{"compound": "tetragonal ordered CuMnAs0.5Sb0.5", "space_group": "No. 99", "system": "+1.2% [001] uniaxial strain", "method": "LDA", "remark": "not the ground state", "near-Fermi-level density of states (DOS, window half-width ≈ 0.2 eV) [states/eV per atom]": 0.579, "degree of spin polarisation around EF [%]": -37.96, "maximum local spin moment [μ_B]": 3.905}